In the lab, Zr3Al (Pm-3m) shows a density of 5.971 g/cm³ (X-ray density). r2SCAN gives L12 Zr₃Al a D_calc of 5.95 g/cm^3, a ΔE vs. competing phases of -11 meV atom⁻¹, an atomisation energy per atom of 5.48 eV/atom and an electronic DOS g(E_F) of 0.68 per eV per atom.
r²SCAN+rVV10 predicts that HfTaC2 (R-3m) has a ΔE_f of -0.97 eV/atom.
HSE06 predicts that SnGeO4 (P2/c) has a magnetization M of 0.00 Bohr magnetons per atom.
the study of a defect in HSE06 (with r²SCAN's lattice and size correction) gives F on O's site in Bi2W3O10(TeO3)2 (C2/c) a HSE06 acceptor ionisation energy of the defect, measured from the top of the valence band of 3.32 eV, an ionisation energy of the defect's deepest level with respect to the nearer band edge (HSE06) of 1.01 eV and a HSE06 dopant donor ionization energy E_C − E_D of 1.01 eV.
r²SCAN+rVV10 predicts that Cs₂TaNiTe₄ (C2/c) has a mean atomic volume of 38.3 Å^3/atom.
r2SCAN predicts that AgSn₈W₇O₃₂ (P1) has a shear elastic modulus of 42 GPa and a Young's modulus of 106 GPa.
r2SCAN gives HfTa₂N₄ (C2/m) a ΔE_f of -1.45 eV/atom.
r2SCAN gives Siᵢ in Mn₃C₂ (R3̄c) a change in cell volume induced by one extra silicon atom of 13.3 Å³ and a difference in total cell magnetic moment (with minus without one interstitial Si atom) of -1.08 Bohr magnetons.
B3LYP predicts that Ba₇ScW₈O₃₂ (I4̄) has a calculated electronic band gap of 1.76 eV.
RPBE predicts that the CuGa (100) surface (Pnma) has an E_surf of 0.56 J m⁻².
r2SCAN gives LaInTeO₆ (P3̄1c) a ΔE_f of -2.15 eV/atom.
r2SCAN gives Au₅Al₄ (Immm) a shear elastic modulus of 34 GPa and a Young's modulus of 93 GPa.
r2SCAN gives an isolated Sb solute atom in CoB (Pnma) a solution energy of Sb on the B site of 6.60 eV, an E_sol(Sb_B) at the solubility limit of 6.79 eV, a misfit volume of substitutional antimony on the boron sublattice of 18.3 Å³ and a Sb_B–vacancy binding energy of 2.71 eV.
r2SCAN predicts that Fe8Co2Ga (C2/m) has a maximum local magnetic moment of 2.84 Bohr magnetons, a saturation magnetization of 2.25 T, an abs(P(E_F)) of 31 % and an E(lowest non-FM order) − E(FM) of 78 meV per magnetic atom.
HSE06 predicts that BeCdSn₂As₄ (I4̄2m) has a calculated electronic band gap of 0.67 eV.
r2SCAN predicts that ordered La₄Sn₀.₂₅Si₂.₇₅ (P4̄) has a mean atomic volume of 29.5 Å^3/atom.